Computed values

Crystal, Space group, Case, Functional, a [angstrom], Unit-cell edge length c [angstrom], Theoretical density [g/cm^3], Average nearest-neighbour interatomic distance [angstrom], Shortest O nearest-neighbour distance [angstrom], Largest O–ligand distance in the first coordination shell [angstrom]
rhombohedral ordered Mg0.5Cd0.5O, R3m, +3.6% biaxial strain in the (0001) plane, r2SCAN, 3.494, 16.61, 4.786, 2.043, 1.950, 2.220